[r2SCAN+rVV10] CuAlP2Se6 (space group R3), temperature: 600 K: median free path (heat carriers) = 16 nm, median speed (heat carriers) = 1.9 km/s, median lifetime (heat carriers) = 5.5 ps
[r²SCAN] Na2SnTeO6 (space group P21/c), at 600 K: median free path (heat carriers) = 11 nm, median speed (heat carriers) = 3.5 km/s, median lifetime (heat carriers) = 3.0 ps